Computed values

At the optB88-vdW level, neutral Bi$_\text{Ti}$ in orthorhombic ordered Hf$_{0.75}$Ti$_{0.25}$Bi (Pmmn) (32-atom host supercell) shows a density of states N(E) averaged over approximately E$_F$ ± 0.4 eV of 0.691 states/eV per atom.
At the BLYP level, Li$_\text{Ir}$ in CsCl-type IrAl (site fraction 1/16) shows a density of states N(E) averaged over approximately E$_F$ ± 0.4 eV of 0.192 states/eV per atom.
According to r2SCAN+SOC, neutral Vac$_\text{Rh}$ (next to 8 Ir and 4 Rh) in orthorhombic Ir-Rh compound Ir$_5$Rh$_3$ (Cmmm) (32-atom host supercell) has a density of states N(E) averaged over approximately E$_F$ ± 0.4 eV of 1.038 states/eV per atom.
According to r2SCAN meta-GGA, Sb$_\text{As}$ in tetragonal ordered RhNiAs$_{0.5}$P$_{0.5}$ (P4mm) (site fraction 1/4) has a density of states N(E) averaged over approximately E$_F$ ± 0.4 eV of 0.217 states/eV per atom.